## vanadium titanium silicide VTi₃Si₄ in Pmmm, #47, +1% isotropic strain within the (001) plane
DFT (PBEsol) results
longest distance from V to its first shell of neighbours: 2.796 Å
strain normal to the (001) plane: -0.942 %

## ScVGe4 in F222
DFT (PBE) results
longest distance from V to its first shell of neighbours: 2.936 Å

## MgBiVO5 in P21/c, +2.4% biaxial strain in the (001) plane
DFT (PBEsol) results
longest distance from V to its first shell of neighbours: 1.739 Å
strain normal to the (001) plane: -2.054 %

## tantalum niobium vanadium oxide Ta₂NbVO₁₀ in Pm, #6, +2% isotropic strain within the (100) plane
r2SCAN meta-GGA results
longest distance from V to its first shell of neighbours: 2.098 Å
strain normal to the (100) plane: -1.137 %

## vanadium tungsten nitride VWN₂ in Pmn2₁, #31, +1.5% isotropic strain within the (001) plane
r2SCAN meta-GGA results
longest distance from V to its first shell of neighbours: 1.995 Å
strain normal to the (001) plane: -1.629 %

## silver bismuth vanadium oxide AgBiV₄O₁₂ in P1̄, #2, +3% axial strain in the [010] direction
DFT (PBE) results
longest distance from V to its first shell of neighbours: 1.998 Å
mean transverse strain: -1.217 %

## titanium vanadium oxide TiVO₄ in Cmmm, #65, +2.4% isotropic strain within the (100) plane
DFT (PBEsol) results
longest distance from V to its first shell of neighbours: 1.948 Å
strain normal to the (100) plane: -0.881 %

## Te2V2O9 in Fdd2, +1% biaxial strain in the (001) plane
DFT (PBE) results
longest distance from V to its first shell of neighbours: 2.097 Å
strain normal to the (001) plane: -0.415 %